[SOGGA] Mg3Y3Rh2Zn (P-62m), (10-10) surface, thickness t = 12.8 Å (remark: doubtful): DOS within ~0.2 eV of EF = 0.788 states/eV per atom
[r²SCAN] Mg2Pd2Ga3 (C2/m), (001) surface, 12.4 Å film (remark: doubtful): DOS within ~0.2 eV of EF = 0.332 states/eV per atom
[PBEsol] La3RuIn, (10-10)-oriented slab, ~13 Å thick, indexed on the ordered crystal's axes: DOS within ~0.2 eV of EF = 0.868 states/eV per atom
[LDA] Mg2Sc6N (Fm-3m): DOS within ~0.2 eV of EF = 1.229 states/eV per atom
[r²SCAN] Pt4Cu5 (I4/mmm), (100) surface, 7.9 Å film (remark: doubtful): DOS within ~0.2 eV of EF = 0.670 states/eV per atom
[HSE06] Pd2Ga2Al (P-3m1): DOS within ~0.2 eV of EF = 0.203 states/eV per atom
[PBEsol] Fe2Co2Ni (I4mm): DOS within ~0.2 eV of EF = 1.083 states/eV per atom, spin polarisation near the Fermi level = -37.51 %, max. atomic spin moment ms = 2.475 μ_B
[HISS] MoAl2 (Cmcm), (001) surface, thickness t = 11.0 Å: DOS within ~0.2 eV of EF = 0.342 states/eV per atom